Computed values

Formula  Case  Theory  Remark  Result
interstitial H in amorphous In-Sn-Zn oxide (In:Sn:Zn = 3:1:2)  charge -1, with H bonded to In at 1.88 Å, In at 2.07 Å, In at 2.36 Å, and 2.53 Å from the nearest O  r²SCAN  a learned potential made the glass; this method's wavenumbers just missed their lab check  highest harmonic vibrational frequency of H 1421 1/cm; QTAIM charge of H -0.47 e
surface step AlH2(N(CH3)3)* → AlH(N(CH3)3)* + H* on the Mo(110) surface  -  harmonic transition-state theory on optB88-vdW//rev-vdW-DF2  the same calculation in rev-vdW-DF2 missed its lab check on barriers; no saddle, as the path falls straight to the products; further bonds break past the saddle  decadic logarithm of the forward rate coefficient in s⁻¹ at 200 °C 12.3; decadic logarithm of the forward rate coefficient in s⁻¹ at 300 °C 12.4; decadic logarithm of the forward rate coefficient in s⁻¹ at 400 °C 12.4; log10 of the site-normalized backward rate constant in s⁻¹ at unit coverages, 300 °C 11.0